CH3NC(CH3)(O)NCH3/Ru(10-11) adsorption system by rev-vdW-DF2 -> shortest N–Ru bond length between adsorbate and surface 2.08 Å, shortest O–Ru bond length between adsorbate and surface 2.06 Å, largest C-N bond length inside the adsorbate 1.50 Å, d(C–C) in the adsorbate 1.52 Å, intra-adsorbate C–O bond length 1.42 Å